First-principles data

Task: estimate the r2SCAN+rVV10 result for Ag2Zn (space group I4/mmm) (NM calculation).
Answer: average volume per atom 15.8 Å³ per atom

Task: estimate the r2SCAN meta-GGA result for NaTi(CN2)2 (space group R-3m).
Answer: calculated band gap 0.69 eV